Formula & Space group & Theory & Lowest optical phonon at the zone centre (negative if imaginary) [cm⁻¹] \\
\hline
Zn$_{2}$AgPt$_{2}$ & P4/mbm, #127 & DFT-PBEsol & 19.49 \\
Cu$_{5}$Pt$_{7}$ & C2/m, #12 & DFT-PBEsol & 56.34 \\
Ga$_{4}$CoCa & Pmma, #51 & SevenNet-l3i5 (machine-learned potential) & 55.29 \\
AlAg$_{4}$ & I4/m, #87 & DFT (LDA) & 88.60 \\
NiPdCo$_{2}$ & P$\bar{6}$m2, #187 & EAM (force field) & 42.07 \\
Sr2ScZrO6 & P21/c & MACE-MPA-0 (machine-learned potential) & 64.87 \\
CaAg2GeS4 & I222 & PET-OMAD-S (machine-learned potential) & 57.64 \\
Ag$_{4}$ScY & Cmmm, #65 & MACE-MPA-0 (machine-learned potential) & 29.25 \\
BiInO$_{4}$ & Cmmm, #65 & MACE-MPA-0 (machine-learned potential) & 89.21 \\
Sn$_{2}$Au$_{2}$Sr & P2$_{1}$/m, #11 & DFT-PBEsol & 31.63 \\
RuW$_{5}$Ta$_{6}$ & Immm, #71 & MACE-MPA-0 (machine-learned potential) & 110.4 \\
Al$_{2}$La$_{3}$Mg & P4/mmm, #123 & DFT-PBEsol & 65.55 \\
Sn$_{6}$InCu$_{3}$Au$_{2}$ & P$\bar{3}$m1, #164 & PET-OMat-S (machine-learned potential) & 32.15 \\
Cu$_{8}$CaAs$_{4}$ & I4/m, #87 & SevenNet-0 (machine-learned potential) & 25.40 \\
Co$_{6}$Ti$_{7}$ & R$\bar{3}$m, #166 & MEAM (force field) & 97.15 \\
Ta2WMn & P4/mmm & MACE-MPA-0 (machine-learned potential) & 108.2 \\
VIrGa & P-62m & PET-OMat-S (machine-learned potential) & 79.93 \\
Zn$_{2}$CuTa & P4/mmm, #123 & MACE-MPA-0 (machine-learned potential) & 108.9 \\
Sn$_{3}$Sr$_{2}$O$_{8}$ & C2/m, #12 & SevenNet-l3i5 (machine-learned potential) & 105.0 \\
FeCaBa$_{2}$O$_{6}$ & Fm$\bar{3}$m, #225 & DFT-PBEsol & 106.3 \\
HfLa$_{2}$MgO$_{6}$ & R$\bar{3}$, #148 & DFT-PBEsol & -59.50 \\
ordered Hg$_{0.4}$Zn$_{0.6}$S & Imm2, #44 & DFT-PBEsol & 24.77 \\
Cu$_{3}$Ag$_{2}$Co$_{2}$ & C2/m, #12 & MACE-MPA-0 (machine-learned potential) & 91.83 \\
Zn$_{2}$CuTi$_{3}$ & P4/mmm, #123 & PET-OMat-S (machine-learned potential) & 101.3 \\